Computed values

| formula | space group | functional | result |
|---|---|---|---|
| WCrCoCaSe6 | P1 | r2SCAN | cell volume per atom 22 A^3/atom |
| BaCsSi2NH6F22 | P1 | r2SCAN | shear modulus μ 4 GPa; Young's modulus E 11 GPa |
| TiCu2O3 | C2/m | r2SCANh | formation energy -1.9 eV/atom |
| Mg3VN2Se2 | P21/c | r2SCAN+rVV10 | cell volume per atom 16 A^3/atom |
| HfAl4GeSb | Pmm2 | r2SCAN | cell volume per atom 21 A^3/atom |
| cristobalite-type boron arsenate | - | r2SCAN | net magnetic moment μ 0.0 μB/atom |
| SnFe2CdAg4O8 | P1 | r2SCAN | formation energy -1.0 eV/atom |
| LaY2AlO6 | Cmc21 | r2SCAN | net magnetic moment μ 0.0 μB/atom |
| In2PdSe4 | P21/c | r2SCAN+rVV10 | computed minimum direct band gap 1.49 eV |
| Re2MoNaO6 | P-1 | r2SCAN | computed minimum direct band gap 1.14 eV |
| Cs2SrFeI5F | Cm | r2SCAN+U | D_calc 4.45 g/cm³; decomposition energy ΔE_d (compound minus competing phases) 104 meV atom⁻¹ |
| LaTlO3 | P63/mmc | HSE06 | net magnetic moment μ 0.0 μB/atom |